With r2SCAN on r2SCAN+rVV10 geometries, we obtain for a surface Hf atom (bonded to 6 O, and to N of the adsorbate; 1.5 Å below the adsorbate-free surface's top heavy atom) beside the adsorbed product of the step O-H* + O-Hf(C5H5)(NMe2)2* → (O)2Hf(C5H5)(NMe2)* + HNMe2 (earlier: HfCp(NMe2)3 binds at O-H and loses NMe2 as HNMe2) on surface-hydroxylated m-HfO2(-111) (2.3 OH_t and 2.3 OH_br per nm²) (coverage 0.76 per nm²) (remark: the product may have lower forms) a Bader charge on Hf in the ground state of 2.64 e and a QTAIM charge of Hf in the presence of the core hole, including the hole's charge of 2.75 e.